First-principles data

## monoclinic HfO2, tantalum interstitial, total magnetic moment 1 μB for q = 0 and 0 μB for q = -1
DFT (r2SCAN) results
remark: such energies were too low in their lab check
vertical photoionization energy (electron release from charge -1): 0.95 eV

## β-Si3N4, rhenium dopant on a silicon site, total magnetization (μB): 1 for q = -4, 2 for q = -5, metastable minimum for q = -5
HISS results
remark: one charge is never the lowest (negative U); an unsure charge correction; such values missed their lab check
vertical photoionization energy (electron release from charge -5): 1.18 eV
vertical emission energy if radiative (hole capture at charge -5): 5.44 eV